Calculated properties

With DFT-r2SCAN, we obtain for C on P's site next to interstitial H in zinc-blende InP (F-43m) (charge 0, atom: P with 4 In at 2.50 to 2.59 Å, 3.6 Å from the defect) a Bader charge of P (ground state) of -0.82 e and a change in the Bader charge of P (from the perfect crystal) of 0.00 e.

Calculations on cleavage fracture on a (111) plane decorated with P_Ge substitutional defects in Ge (Fd3̄m) (1.79 P atoms/nm² (1 per 4 primitive in-plane cells), charge-neutral supercell, cleavage plane between atomic layers 2.46 Å apart, P in the crystal prior to cleavage) with DFT-r2SCAN yield a Bader charge of P of -0.58 e and a shortest P-Ge distance of 2.412 Å.

Calculations on P diffusing interstitially in IrSi (Pnma) (P sits on an Si site and kicks that Si out at equilibrium, highest saddle for migration in the (001) plane, coordination 1 Si, 4 Ir, off-site Si host atoms) with DFT-r2SCAN yield a Bader charge of P of -0.27 e and a Bader volume of P of 13.7 Å³.

With DFT-r2SCAN, we obtain for P diffusing interstitially in MoSi₂ (I4/mmm) (P kick-out mechanism on the Si sublattice, rate-limiting saddle for three-dimensional diffusion, 2 Si and 4 Mo around P, host Si relaxed off-site) a Bader charge of P of -1.52 e and a Bader volume of P of 15.7 Å³.

Calculations on P diffusing interstitially in HfN (Fm3̄m) (P on the N site with that atom kicked out in the ground state, at the highest saddle point for 3D diffusion, where P has 2 N and 2 Hf neighbors) with DFT-r2SCAN yield a Bader charge of P of -0.15 e and a Bader volume of P of 11.9 Å³.

Calculations on phosphorus trapped by the nickel vacancy in Ni₂Si (Pnma) (lowest in energy of the symmetry-distinct Ni sites, P–Ni coordination number 8, one Si atom shifted from Si site to Ni site) with DFT-r2SCAN yield a Bader charge of P of -0.28 e and a Bader volume of P of 12.0 Å³.

Calculations on P diffusing interstitially in TiSi₂ (Cmcm) (P substitutional on a Si site by kick-out in the ground state, highest saddle of [001] migration, P coordinated by 4 Si + 4 Ti, host Si atoms off their lattice sites) with DFT-r2SCAN yield a Bader charge of P of -1.80 e and a Bader volume of P of 17.8 Å³.